First-principles data

ordered W0.5Mo0.5Se2 (Pmmn), Bi-for-Se substitution (Bi_Se) (next to 2 Mo and 1 W), 6.25% Bi-doped
functional: LDA
remark: doubtful
net magnetic moment of the simulation cell (spin only): 0.001 Bohr magnetons
highest spin magnetic moment among all atomic sites: 0.002 Bohr magnetons

ordered InTe0.5Se0.5, P-for-Te substitution (P_Te) in a sheet, 11.1% P-doped
functional: PBE
net magnetic moment of the simulation cell (spin only): 1 Bohr magnetons
highest spin magnetic moment among all atomic sites: 0.161 Bohr magnetons

AgNO2 (Imm2), Cd-for-Ag substitution (Cd_Ag), 1 of 8 replaced
functional: r²SCAN+D3(BJ)
remark: doubtful: the moment doesn't fit the electron count, so bands are partly filled on this k-mesh
net magnetic moment of the simulation cell (spin only): 0.551 Bohr magnetons
highest spin magnetic moment among all atomic sites: 0.093 Bohr magnetons

ordered Sr0.5Ca0.5F2 (P4/mmm), Bi-for-Ca substitution (Bi_Ca), 1 of 4 replaced
functional: PBE
net magnetic moment of the simulation cell (spin only): 1 Bohr magnetons
highest spin magnetic moment among all atomic sites: 0.326 Bohr magnetons

stishovite (SiO2), N-for-O substitution (N_O), 25% N-doped
functional: PW91
net magnetic moment of the simulation cell (spin only): 0.973 Bohr magnetons
highest spin magnetic moment among all atomic sites: 0.300 Bohr magnetons

CsICl2 (R-3m), neutral missing Cl atom (V_Cl), calculated in a cell of 32 atoms
functional: PBEsol
net magnetic moment of the simulation cell (spin only): 1 Bohr magnetons
highest spin magnetic moment among all atomic sites: 0.584 Bohr magnetons

ordered GaP0.75As0.25 (Amm2), neutral Ga-on-P antisite defect (Ga_P) (site 1 of 2), calculated in a cell of 32 atoms
functional: PBE
remark: doubtful: the moment doesn't fit the electron count, so bands are partly filled on this k-mesh
net magnetic moment of the simulation cell (spin only): 0.569 Bohr magnetons
highest spin magnetic moment among all atomic sites: 0.079 Bohr magnetons

Sc2Zn2InGaO8 (Cm), neutral missing Sc atom (V_Sc) (site 2 of 2), calculated in a cell of 28 atoms
functional: PBEsol
net magnetic moment of the simulation cell (spin only): 2.992 Bohr magnetons
highest spin magnetic moment among all atomic sites: 0.316 Bohr magnetons